Simulation summary

The initial uptake of tetrakis(tert-butoxo)hafnium after the inhibitor pyridine (100 Pa; a layer with a one-molecule gap in each cell wherever it stays) on clean Cu(111) vs. a-Si$_{3}$N$_{4}$, σ(NH$_{2}$) = 4.3 nm⁻², σ(NH) = 4.3 nm⁻² (10 Pa precursor partial pressure) was studied in transition-state theory on optB88-vdW//r2SCAN+rVV10 (no better than guessing on published processes) (remark: r2SCAN+rVV10 missed its lab check on sticking probabilities; first steps on ideal surfaces, not a film's selectivity; one patch of a glass that a learned potential made; the slab has a lower form; this approach missed its lab check on selectivity; uptake on Cu(111) is rough), where its log10[uptake rate on Cu(111) / uptake rate on Si$_{3}$N$_{4}$] at 150 °C equals -0.5.